Simulation summary

Ti₂CuPdAl₂ (C2/m) by PBEsol+SOC => net magnetic moment μ 0.34 μ_B/atom
Heusler TaCo₂Ga, -3.6% biaxial strain in (001), no Poisson relaxation by GGA-PBEsol => net magnetic moment μ 0.40 μ_B/atom
NbRhCo4 (F-43m) by r²SCAN => net magnetic moment μ 1.21 μ_B/atom
Ti₂Au₃ (P4/nmm) by vdW-DF2 => net magnetic moment μ 0.13 μ_B/atom
Rh2Co4AlGa5 (I4/mmm) by optB86b-vdW => net magnetic moment μ 0.07 μ_B/atom
Fe3GaZn2 (P6/mmm), on the lattice of Fe3GaSn2 by BEEF-vdW => net magnetic moment μ 0.00 μ_B/atom
CdEr3N (Pm-3m) by HSE06 => net magnetic moment μ 1.82 μ_B/atom
Ru2W3CN4 (P3m1) by r²SCAN => net magnetic moment μ 0.14 μ_B/atom
VPd2Ni (P4/mmm), on the lattice of VPd2Au by GGA-PBEsol => net magnetic moment μ 0.02 μ_B/atom
YCuMnGe₂ (I4̄m2), -1.5% strain applied along the [110] axis by PBEsol+SOC => net magnetic moment μ 0.65 μ_B/atom
MgFeNi₂C (P4/mmm) by PBEsol+SOC => net magnetic moment μ 0.02 μ_B/atom
PtNO2F6 (Cmmm), at 3 GPa by rVV10 => net magnetic moment μ 0.10 μ_B/atom
Hf₂VS₂Se₃Te (Cm) by r²SCAN+D3(BJ) => net magnetic moment μ 0.14 μ_B/atom
VPtTe₄ (P3̄m1) by rSCAN => net magnetic moment μ 0.29 μ_B/atom
Ba₂CuAuO₄ (P4/mmm), -3% biaxial strain in (100), no Poisson relaxation by LDA => net magnetic moment μ 0.00 μ_B/atom
TaFePtPd (I4̄m2) by GGA-PBEsol => net magnetic moment μ 0.46 μ_B/atom
AgO₂F₆ (P1̄), external pressure of 1 GPa by r²SCAN+D3(BJ) => net magnetic moment μ 0.11 μ_B/atom
MnCr₂S₄ (P1̄) by LDA => net magnetic moment μ 0.00 μ_B/atom [experimental value: MnCr2S4 (spinel, Fd-3m): saturation moment per atom = 0.171 μB (1.5 K, extrapolated to zero field, magnetization)]
VZrS₃Te (P3m1) by r²SCAN+D3(BJ) => net magnetic moment μ 0.20 μ_B/atom
SrMn₂Bi₂ (P3̄m1) by LDA (remark: not the ground state) => net magnetic moment μ 1.82 μ_B/atom
PdNi₂Ga (P4/mmm), +1.6% biaxial strain in (110), no Poisson relaxation by AM05 => net magnetic moment μ 0.19 μ_B/atom
AlCoCuNi (Pmmm) by r²SCAN => net magnetic moment μ 0.26 μ_B/atom
CoNi₃Pd₂ (P3m1) by LDA => net magnetic moment μ 0.68 μ_B/atom
NiPt₂Zn (P4/mmm), at the lattice parameters of NiCu₂Zn by GGA-PBEsol => net magnetic moment μ 0.00 μ_B/atom
DyYTi4Co4 (Cmmm) by GGA-PBEsol => net magnetic moment μ 0.49 μ_B/atom
Hf₃Ru₂Fe (P4/mmm) by GGA-PBEsol => net magnetic moment μ 0.02 μ_B/atom
Ir₂CoCuAl₄ (C222) by PBEsol+SOC => net magnetic moment μ 0.15 μ_B/atom
Mo5WCo2 (P-4m2) by HSE12s => net magnetic moment μ 0.75 μ_B/atom
Ce₂O₂Te (P3̄m1) by r²SCAN => net magnetic moment μ 0.40 μ_B/atom
FeIr₃ (P4/mmm), +3.6% biaxial strain in (110), no Poisson relaxation by TM => net magnetic moment μ 0.00 μ_B/atom
ZrCo₃B (Pm3̄m), at the lattice parameters of ZrRh₃B by LDA => net magnetic moment μ 0.00 μ_B/atom
Fe₄Al₃Ge (Im3̄m) by HSE06 => net magnetic moment μ 0.34 μ_B/atom